{"compound": "HgZn3S3Se", "space_group": "R3m", "system": "(11-20) surface, 3.9 Å film", "method": "HSE06 hybrid DFT", "ionization energy [eV]": 6.5}
{"compound": "TlAcI", "system": "neutral Tl on the I site (Tl_{I}) in a sheet, 24-atom cell", "method": "BEEF-vdW", "ionization energy [eV]": 3.9}
{"compound": "SnInPd4Ca2", "space_group": "P-3m1, no. 164", "method": "SevenNet-l3i5 (machine-learned potential)", "formation energy from the elements [eV atom⁻¹]": -0.7}
{"compound": "Ag5Cu", "space_group": "P4/mmm", "system": "neutral Ag vacancy (site 3 of 3), 24-atom cell, Cu-rich", "method": "r2SCAN+SOC", "remark": "doubtful: it includes the strain energy of another functional's geometry", "energy of formation [eV]": 1.0}
{"compound": "Pd2SrP4", "space_group": "I4/mmm, no. 139", "system": "(100) slab, 6.9 Å film", "method": "DFT-LDA", "remark": "doubtful", "vacuum work function [eV]": 4.3}
{"compound": "RhIrBaSi2", "space_group": "I-4m2, no. 119", "system": "neutral vacancy on the Rh sublattice (V_{Rh}), 25-atom cell, from the pure elements", "method": "r2SCAN meta-GGA", "energy of formation [eV]": 2.4}
{"compound": "Pb3CdS4", "space_group": "Pm-3m, no. 221", "method": "r2SCAN+rVV10", "remark": "doubtful: the cell and its end members may not have kept one structure", "energy of mixing ΔE_mix (reference states: PbS and CdS, both in space group Fm-3m) [meV per atom]": 56.94}
{"compound": "K2ThAu2Te4", "space_group": "C2/m", "system": "(100) surface, 8.1 Å film", "method": "r2SCAN meta-GGA", "theoretical direct band gap [eV]": 0.835}